DFT results

rhombohedral Hg3BeTe4 [R3m, #160] by HSE06 => computed band gap Eg 0.47 eV
D023 Pd3In, -0.5% biaxial strain in the (110) plane by r2SCAN => perpendicular strain ε⊥ along the (110) normal 0.584 %
trigonal ScIn6GaN8 [P3m1, #156] by PBEsol => V/N 14.8 A^3/atom
hexagonal Ti2TeSe [P-6m2, #187], on the lattice of Zr2TeSe by BEEF-vdW => density of states within about 0.2 eV of the Fermi energy 0.779 states/eV per atom, mean carrier speed at the Fermi energy 1.995 10⁵ m/s
tetragonal Zr4TiIn5 [P4/mmm, #123] by SevenNet-0 (machine-learned potential) => V/N 21.6 A^3/atom
rhombohedral PdNiF6 [R-3, #148], spins parallel by AM05 => V/N 11.4 A^3/atom
tetragonal HfPdAg [I4mm, #107], +0.5% uniaxial strain along [110] by r2SCAN => average transverse strain -0.123 %
tetragonal LaAgSbF [P4/nmm, #129] by PBEsol => heat of formation -1.80 eV atom⁻¹
tetragonal Ca2NiLi3Ga4 [P-4m2, #115] by PBEsol+DMFT => computed band gap Eg 0.00 eV
Hf2Zr2S7Se [P3m1], +2% uniaxial strain along [0001] by rev-vdW-DF2 => effective mass of electrons 0.61 m₀
monoclinic W2Mo2NbCrC6 [Cm, #8], -1.2% biaxial strain in the (001) plane by HISS => computed band gap Eg 0.00 eV
tetragonal MgNi2O4 [I41/a, #88], spins alternating (001) planes by LDA => density of states within about 0.4 eV of the Fermi energy 0.440 states/eV per atom, largest local spin magnetic moment μ_spin 0.708 Bohr magnetons